Crystal & System & Functional & Remark & Zr-L bond length in the reactant (L = leaving ligand, bound through O) [Å] & Wiberg-Mayer bond order to the leaving group (total) & Relaxed force constant of the breaking bond [N/m] & Total Bader charge of the departing ligand in the reactant complex [e] & Electronic dissociation energy to unrelaxed fragments [kJ mol⁻¹] \\
\hline
gas-phase reaction Zr(OH)2 → Zr(OH) + OH & - & PBE0-D3(BJ) & a ground state's spin is unsure & 1.912 & 1.08 & 353 & -0.70 & 541 \\
gas-phase reaction ZrBr(OMe)3 → ZrBr(OMe)2 + OMe & - & PBE0-D3(BJ) & - & 1.904 & 1.02 & 405 & -0.63 & 501 \\
gas-phase reaction Zr(OMe)4(thf) → Zr(OMe)4 + THF & thf: tetrahydrofuran & PBE0-D3(BJ) & - & 2.436 & 0.20 & 44 & 0.03 & 84 \\
the gas-phase reaction ZrCp2(OMe)2 → ZrCp2(OMe) + OMe & - & PBE0-D3(BJ) & - & 1.948 & 0.94 & 277 & -0.66 & 435 \\
gas-phase reaction ZrF4(OH2) → ZrF4 + H2O & - & PBE0-D3(BJ) & - & 2.394 & 0.24 & 62 & 0.05 & 88 \\
gas-phase reaction Zr(NMe2)(OMe)3 → Zr(NMe2)(OMe)2 + OMe & - & PBE0-D3(BJ) & - & 1.933 & 0.93 & 353 & -0.67 & 492 \\
gas-phase reaction Zr(OMe)4(OMe2) → Zr(OMe)4 + Me2O & - & PBE0-D3(BJ) & - & 2.450 & 0.19 & 43 & 0.03 & 74 \\
gas-phase reaction Zr(NMe2)4(OH2) → Zr(NMe2)4 + H2O & - & PBE0-D3(BJ) & - & 2.587 & 0.16 & 22 & -0.03 & 56 \\